DFT results

compound	case	theory	remark	result
unpassivated silicon (100) in the p(2×2) tilted-dimer structure	surface Si atom (bonded to 3 Si, and to Ti of the adsorbate; 0.1 Å below the adsorbate-free surface's top heavy atom; one of 2 alike) beside intact adsorbed Ti(OMe)4, coverage 0.85 per nm²	r2SCAN on r2SCAN+rVV10 geometries	-	ground-state QTAIM charge of Si 0.02 e; Bader charge on core-ionised Si, counting the hole's positive charge -1.24 e
amorphous SiO2 with 4.1 Si-CH3 per nm²	surface Si atom (bonded to 3 O, and to C of the adsorbate; 1.2 Å below the adsorbate-free surface's top heavy atom) beside reacted InMe3 (split into C2H6In (on O) and CH3 (on Si)), coverage 0.69 per nm²	r2SCAN on r2SCAN+rVV10 geometries	one small patch, and a learned potential made the glass; other products may be lower	ground-state QTAIM charge of Si 3.13 e; Bader charge on core-ionised Si, counting the hole's positive charge 3.05 e
bare (0001) β-Si$_{3}$N$_{4}$	surface Si atom (bonded to 3 N, and to Cl of the adsorbate; 0.3 Å below the adsorbate-free surface's top heavy atom; one of 3 alike) beside the adsorbed product of the step HfCl4 → HfCl3* + Cl*, coverage 0.67 per nm²	r2SCAN on r2SCAN+rVV10 geometries	the surface is metastable, as it has a lower form; the product may have lower forms	ground-state QTAIM charge of Si 3.01 e; Bader charge on core-ionised Si, counting the hole's positive charge 2.79 e; spread of the Si 2p3/2 initial-state shifts across like atoms (highest minus lowest) 0.26 eV